DFT results

We ran r²SCAN+rVV10//rev-vdW-DF2 on the fragmentation of surface-bound Al(CH₃)₂Cl into surface-bound Al(CH₃)Cl and CH₃ on aluminum-terminated Al₃Ta(110) with 17.2 predeposited aluminum atoms per square nanometer (slab cell with a surface area of 1.4 nm²) (remark: the same calculation in rev-vdW-DF2 missed its lab check on clean surfaces' barriers; the clean surface was searched harder than the layer; the clean surface's value is doubtful) and found that its energy of the transition state less that on the clean surface, both relative to the gas is 0.60 eV.
When the reaction RhCl3* + Zn* → RhCl2* + ZnCl* on Rh(111) precovered with 15.9 Zn per nm² (1.01 nm² cell) is calculated with RPBE//rev-vdW-DF2 (remark: only an estimate, as no saddle converged; a reactant or product has no intact minimum; it binds differently on the clean surface), the energy of the transition state less that on the clean surface, both relative to the gas is 3.42 eV.
When the reaction HCOOH* → HCOO* + H* on Ru(0001) precovered with 1.3 DMPD per nm² (1.59 nm² cell, dmpd: 2,4-dimethylpentadienyl) is calculated with rev-vdW-DF2 (remark: this method missed its lab check on clean surfaces' barriers; the clean surface's cell may differ in width), the energy of the transition state less that on the clean surface, both relative to the gas is -0.11 eV.
We ran RPBE//rev-vdW-DF2 on the reaction Ir(MeCp)(cod)* + O* → Ir(cyclo[CCH2CH2CHCHCH2CH2CH])(MeCp)* + OH* on Ir(111) precovered with 5.0 O per nm² (1.61 nm² cell, cod: 1,5-cyclooctadiene) (remark: the clean surface's cell may differ in width) and found that its energy of the transition state less that on the clean surface, both relative to the gas is 0.39 eV.
When the bond-breaking step (CH₃)₂NNH₂* → CH₃N(CH₂)NH₂* + hydrogen adatom on molybdenum (110) with a preadsorbed (CH₃)₃CN density of 2.9 nm⁻² (slab cell with a surface area of 1.75 nm²) is calculated with RPBE//rev-vdW-DF2 (remark: the clean surface's cell may differ in width), the energy of the transition state less that on the clean surface, both relative to the gas is 1.99 eV.
When SiH₃CH₃* → SiH₂CH₃* + H* on Ni/Si-terminated NiSi(111) with 1.3 iPr-amd per nm² (1.54 nm² cell, iPr-amd: N,N'-diisopropylacetamidinate) is calculated with optB88-vdW//rev-vdW-DF2 (remark: the same calculation in rev-vdW-DF2 missed its lab check on clean surfaces' barriers; only an estimate, as no saddle converged; the clean surface's cell may differ in width), the energy of the transition state less that on the clean surface, both relative to the gas is -0.04 eV.
We ran optB88-vdW//rev-vdW-DF2 on the reaction Mo(CH3NCH2)(N(CH3)2)* → Mo(N(CH3)2)* + CH3NCH2* on Si-terminated Mo3Si(110) precovered with 14.8 Si per nm² (1.35 nm² cell) (remark: the same calculation in rev-vdW-DF2 missed its lab check on clean surfaces' barriers; the layer has a lower arrangement that the search missed; the saddle has no imaginary mode on a rigid slab) and found that its energy of the transition state less that on the clean surface, both relative to the gas is -0.14 eV.
When the fragmentation of surface-bound Si₃H₈ into surface-bound SiH₃SiH₂ and SiH₃ on silicon-terminated NbSi₂(101̄2) with 13.7 predeposited silicon atoms per square nanometer (slab cell with a surface area of 1.53 nm²) is calculated with rev-vdW-DF2 (remark: this method missed its lab check on clean surfaces' barriers; the layer has a lower arrangement that the search missed; it binds differently on the clean surface; the clean surface's value is doubtful), the energy of the transition state less that on the clean surface, both relative to the gas is 1.79 eV.
When the elementary step Si₃H₈* → SiH₃SiH₂SiH₂* + H* on the Si-precovered (15.8 per nm²) Si-terminated PtSi(011) surface, axes b < a < c (slab cell with a surface area of 1.58 nm²) is calculated with r²SCAN+rVV10//rev-vdW-DF2 (remark: the same calculation in rev-vdW-DF2 missed its lab check on clean surfaces' barriers; the search may have missed a lower arrangement of the layer; the clean surface was searched harder than the layer), the energy of the transition state less that on the clean surface, both relative to the gas is 0.51 eV.
When the reaction Co(CO)4* → Co(CO)3* + CO* on Co/Si-terminated CoSi(100) precovered with 12.8 H per nm² (1.17 nm² cell) is calculated with rev-vdW-DF2 (remark: this method missed its lab check on clean surfaces' barriers; the clean surface's value is doubtful; further bonds break past the saddle), the energy of the transition state less that on the clean surface, both relative to the gas is 1.68 eV.
When bond cleavage in AlH(CH₃)₂* yielding AlH(CH₃)* and CH₃* on the Al-terminated θ-CuAl₂(001) facet with a pre-existing I adlayer of 6.8 atoms per nm² (slab cell with a surface area of 1.46 nm²) is calculated with r²SCAN+rVV10//rev-vdW-DF2 (remark: the same calculation in rev-vdW-DF2 missed its lab check on clean surfaces' barriers; the surface itself rearranges; it binds differently on the clean surface), the energy of the transition state less that on the clean surface, both relative to the gas is 1.42 eV.
We ran r²SCAN+rVV10//rev-vdW-DF2 on WOCl₄(ads) → WOCl₃(ads) + Cl(ads) on WSi₂(112) (tetragonal, Si termination, W precoverage 18.5 nm⁻²) (slab cell with a surface area of 1.24 nm²) (remark: the same calculation in rev-vdW-DF2 missed its lab check on clean surfaces' barriers; the layer is metastable; the clean surface was searched harder than the layer; the clean surface's value is doubtful; further bonds break past the saddle) and found that its energy of the transition state less that on the clean surface, both relative to the gas is -5.83 eV.
When the step SiCl₄* → SiCl₃* + Cl* on Si-precovered CsCl-type RuSi(110) (Ru/Si termination, 14.4 Si nm⁻²) (slab cell with a surface area of 0.97 nm²) is calculated with optB88-vdW//rev-vdW-DF2 (remark: the same calculation in rev-vdW-DF2 missed its lab check on clean surfaces' barriers; DFT didn't follow the whole path; the clean surface's value is doubtful; it binds differently on the clean surface), the energy of the transition state less that on the clean surface, both relative to the gas is 0.07 eV.
When the reaction Co(iPr-amd)2* → Co(CH3CH(CH3)NC(CH2)NCH(CH3)CH3)(iPr-amd)* + H* on Si-terminated CoSi2(111) precovered with 6.1 H per nm² (1.49 nm² cell, iPr-amd: N,N'-diisopropylacetamidinate) is calculated with rev-vdW-DF2 (remark: this method missed its lab check on clean surfaces' barriers; the clean surface was searched harder than the layer), the energy of the transition state less that on the clean surface, both relative to the gas is 0.68 eV.
When the reaction Si3H8* → SiH3SiH2SiH2* + H* on Ni-terminated δ-Ni2Si(100) (axes b < a < c) precovered with 13.4 Si per nm² (1.05 nm² cell) is calculated with RPBE//rev-vdW-DF2 (remark: the surface itself rearranges; it binds differently on the clean surface), the energy of the transition state less that on the clean surface, both relative to the gas is 3.17 eV.
We ran RPBE//rev-vdW-DF2 on the SiH₃Cl* → SiH₂Cl* + H* elementary reaction on Si-terminated IrSi ((011) facet, axes b < a < c) with an Cl precoverage of 8.9 per nm² (slab cell with a surface area of 1.57 nm²) (remark: the saddle has no imaginary mode on a rigid slab; DFT didn't follow the whole path) and found that its energy of the transition state less that on the clean surface, both relative to the gas is 1.49 eV.
When the reaction SiH3CH3* → CH3* + SiH3* on Si-terminated MnP-type RhSi(011) (axes b < a < c) precovered with 8.8 Cl per nm² (slab cell with a surface area of 1.58 nm²) is calculated with RPBE//rev-vdW-DF2 (remark: the saddle has no imaginary mode on a rigid slab; it binds differently on the clean surface), the energy of the transition state less that on the clean surface, both relative to the gas is 0.08 eV.
We ran rev-vdW-DF2 on the reaction AlI3* → AlI2* + I* on Al-terminated γ-TiAl(110) precovered with 3.7 CH3CH(CH3)O per nm² (slab cell with a surface area of 1.37 nm²) (remark: this method missed its lab check on clean surfaces' barriers; the saddle has no imaginary mode on a rigid slab; the layer rearranges into a higher form than its reference, and a lower one may exist; the search may have missed a lower arrangement of the layer; the barrier may be too low, as DFT didn't follow the whole path; an earlier saddle may be higher; the clean surface's value is doubtful) and found that its energy of the transition state less that on the clean surface, both relative to the gas is 1.76 eV.
When the reaction MoF6* → MoF5* + F* on Si-terminated tetragonal MoSi2(112) precovered with 3.2 N(CH3)2 per nm² (1.24 nm² cell) is calculated with r²SCAN+rVV10//rev-vdW-DF2 (remark: the same calculation in rev-vdW-DF2 missed its lab check on clean surfaces' barriers; the saddle is mainly another motion than the bond's breaking; the clean surface's value is doubtful; it binds differently on the clean surface), the energy of the transition state less that on the clean surface, both relative to the gas is 0.09 eV.
When Ta(CH₃)₃Cl₂* dissociation into Ta(CH₃)₃Cl* and Cl* on Si-terminated TaSi₂(101̄2) with 6.5 preadsorbed I atoms per nm² (slab cell with a surface area of 1.53 nm²) is calculated with optB88-vdW//rev-vdW-DF2 (remark: the same calculation in rev-vdW-DF2 missed its lab check on clean surfaces' barriers; the saddle has no imaginary mode on a rigid slab; the surface itself rearranges; the layer rearranges into a higher form than its reference, and a lower one may exist; the search may have missed a lower arrangement of the layer; the saddle is mainly another motion than the bond's breaking; it binds differently on the clean surface), the energy of the transition state less that on the clean surface, both relative to the gas is 2.05 eV.
When the reaction Ni(CH2CHCH2)(Cp)* → Ni(CH2CHCH)(Cp)* + H* on Si-terminated NiSi2(111) precovered with 5.2 H per nm² (slab cell with a surface area of 1.15 nm²) is calculated with r²SCAN+rVV10//rev-vdW-DF2 (remark: the same calculation in rev-vdW-DF2 missed its lab check on clean surfaces' barriers; it binds differently on the clean surface), the energy of the transition state less that on the clean surface, both relative to the gas is 0.08 eV.
When the elementary step AlCl₃* → AlCl₂* + Cl* on NiAl(110) (Al/Ni termination) precovered with 3.7 cyclopentadienyl (Cp) per nm² (slab cell with a surface area of 1.64 nm²) is calculated with rev-vdW-DF2 (remark: this method missed its lab check on clean surfaces' barriers; the saddle has no imaginary mode on a rigid slab; it binds differently on the clean surface; the clean surface's cell may differ in width), the energy of the transition state less that on the clean surface, both relative to the gas is 1.33 eV.